First-principles data

Na2CdSnSe2S2 [C2] was studied in r2SCAN+D3(BJ) (remark: doubtful: it includes the strain energy of another functional's geometry), where its mixing enthalpy with respect to I-4 Na2CdSnS4 and I-4 Na2CdSnSe4 equals 1.325 meV/atom.